Computed values

Within BEEF-vdW, neutral antisite Al on the In sublattice (Al_{In}) (5-fold site) in ordered In1.5Al0.5O3 (P-6m2, hexagonal) (supercell size: 30 atoms, reference: pure elements) (remark: doubtful: it includes the strain energy of another functional's geometry) is found to have a defect formation enthalpy ΔH_f of -5.25 eV.

Within r²SCAN, Ni at the Ag position (Ni_{Ag}) in silver aluminum telluride (I-42d, tetragonal) (1 out of 8) is found to have a lattice parameter a of 6.344 Å, a c of 12.02 Å, an avg. dopant–NN distance (4 neighbors) of 2.601 Å and a change in average atomic volume of -1.630 %.

Within LDA, HfSb2VZr5 (Amm2, orthorhombic) (remark: doubtful: it includes the strain energy of another functional's geometry) is found to have a ΔH_f of -0.45 eV per atom.

the NiRh4Zn(010) surface (C2/m, monoclinic) (7.9 Å thick film) was studied in r²SCAN, where its mean nearest-neighbor separation equals 2.524 Å, its film thickness (nucleus to nucleus) equals 6.384 Å and its shortest nearest-neighbor distance equals 2.504 Å.